| Formula | Space group | Method | Remark | Magnetic moment [μB/atom] | experiment |
|---|---|---|---|---|---|
| orthorhombic Ba3IrC | #63 | r2SCAN+rVV10 | - | 0.19 | - |
| trigonal Y2CuO2Cl3 | #156 | r2SCAN+rVV10 | - | 0.00 | - |
| tetragonal TiAuAl2 | #123 | GGA-PBEsol | - | 0.00 | - |
| δ′-NbN | #194 | GGA-PBE | - | 0.00 | - |
| tetragonal Sc2MgGa2 | #127 | GGA-PBE | - | 0.00 | - |
| hexagonal BaRu2Al9 | #191 | r²SCAN | - | 0.00 | - |
| L12 Pt3Ga | Pm-3m | r²SCAN | - | 0.00 | - |
| monoclinic Rb2Si5O11 | #5 | r2SCAN+rVV10 | - | 0.00 | - |
| orthorhombic LiSr2Cu3Se4 | #26 | r2SCAN+rVV10 | - | 0.00 | - |
| trigonal Pb2Cu2Ge3O9 | #143 | HSE06+D3 | - | 0.00 | - |
| Gd2ZrC2Cl | P-3m1 | r²SCAN | the magnetic order is undecided | 2.36 | - |
| ZnO | F-43m | HSE | - | 0.00 | ZnO (P63mc): saturation moment per atom = 0.0045 μB (298 K, defect-induced, 480 nm sputtered oxygen-tuned film; thicker films diamagnetic, SQUID magnetometry) |
| Ti2InN MAX phase | - | r2SCAN+rVV10 | - | 0.00 | - |
| tetragonal ErNiSb | #129 | r²SCAN | 4f moments left out | 0.00 | - |
| orthorhombic BaZnO2 | #62 | r²SCAN | - | 0.00 | - |
| tetragonal Th2Pd | #140 | GGA-PBE | - | 0.00 | - |
| Pd5CdSe | P4/mmm | r²SCAN | - | 0.00 | - |
| orthorhombic CaSbO2I | #63 | r²SCAN | - | 0.00 | - |
| monoclinic PtTe4 | #12 | r2SCAN+D4 | - | 0.00 | - |
| rhombohedral Pt2AuCd | #166 | GGA-PBE | - | 0.00 | - |
| orthorhombic CsBa2PtAu2 | #63 | GGA-PBE | - | 0.00 | - |
| RaBaPt2P2 | P-3m1 | r²SCAN | - | 0.00 | - |
| trigonal EuMg2N2 | #164 | r²SCAN | the magnetic order is undecided | 1.40 | - |
| tetragonal LiBiF4 | #88 | r2SCAN+rVV10 | - | 0.00 | - |